Calculated properties

We ran r²SCAN on rhombohedral YZr6Sn4 (space group R-3m, no. 166) and found that its dNN(Y–Sn) is 2.97 Å, its smallest zirconium–zirconium separation d_min is 3.05 Å and its dNN(Zr–Sn) is 3.06 Å.

We ran r²SCAN on orthorhombic Ba4Mg3Zn (space group Pmm2, no. 25) and found that its dNN(Mg–Zn) is 3.01 Å, its smallest magnesium–magnesium separation d_min is 3.10 Å, its dNN(Ba–Zn) is 3.45 Å and its dNN(Ba–Mg) is 3.55 Å.

We ran r²SCAN on orthorhombic Sc8In2Ga (space group Immm, no. 71) and found that its dNN(Sc–Ga) is 2.72 Å, its dNN(Sc–In) is 3.05 Å and its smallest scandium–scandium separation d_min is 3.09 Å.

When TlCu2TcCl8 (space group P-1) is calculated with r2SCAN+U+rVV10, the dNN(Cu–Cl) is 2.22 Å, the dNN(Tc–Cl) is 2.33 Å and the dNN(Tl–Cl) is 3.12 Å.

We ran r2SCAN+U on orthorhombic ZnCo3F8 (space group C222, no. 21) and found that its dNN(Zn–F) is 2.02 Å and its dNN(Co–F) is 2.04 Å.

When rhombohedral CrTiV2O6 (space group R3, no. 146) is calculated with r2SCAN+U, the dNN(Ti–O) is 1.91 Å, the dNN(Cr–O) is 1.97 Å and the dNN(V–O) is 1.97 Å.

When orthorhombic SrMg2ZnF8 (space group Cmmm, no. 65) is calculated with r²SCAN, the dNN(Mg–F) is 1.96 Å, the dNN(Zn–F) is 2.01 Å and the dNN(Sr–F) is 2.34 Å.

When trigonal Nb3V4W2 (space group P-3m1, no. 164) is calculated with r²SCAN, the dNN(V–W) is 2.63 Å and the dNN(Nb–V) is 2.66 Å.

We ran r²SCAN on monoclinic Nb2VW8 (space group C2/m, no. 12) and found that its dNN(V–W) is 2.69 Å, its smallest tungsten–tungsten separation d_min is 2.70 Å and its dNN(Nb–W) is 2.75 Å.

When Li4RhZrO6 (space group C2) is calculated with r²SCAN, the dNN(Rh–O) is 2.00 Å, the dNN(Li–O) is 2.02 Å and the dNN(Zr–O) is 2.09 Å.

We ran r²SCAN on hexagonal LaPdCu (space group P-6m2, no. 187) and found that its dNN(Pd–Cu) is 2.53 Å and its dNN(La–Pd) is 3.19 Å.

When monoclinic Sr2Ag6ZnGa (space group C2/m, no. 12) is calculated with r²SCAN, the dNN(Ag–Ga) is 2.61 Å, the dNN(Ag–Zn) is 2.61 Å and the dNN(Sr–Ag) is 3.30 Å.

We ran r2SCAN+rVV10 on monoclinic Y2OI3 (space group C2/m, no. 12) and found that its dNN(Y–O) is 2.22 Å and its dNN(Y–I) is 3.05 Å.

We ran r2SCAN+U+rVV10 on monoclinic copper(II) chloroaluminate (CuAl2Cl8) (space group P21/c, no. 14) and found that its dNN(Al–Cl) is 2.09 Å and its dNN(Cu–Cl) is 2.31 Å.

We ran r²SCAN on monoclinic MnAs4 (space group C2/m, no. 12) and found that its smallest arsenic–arsenic separation d_min is 2.44 Å and its dNN(Mn–As) is 2.56 Å.

We ran r²SCAN on monoclinic RbGd(SO4)2 (space group P2/c, no. 13) and found that its dNN(S–O) is 1.45 Å, its dNN(Gd–O) is 2.31 Å and its dNN(Rb–O) is 2.99 Å.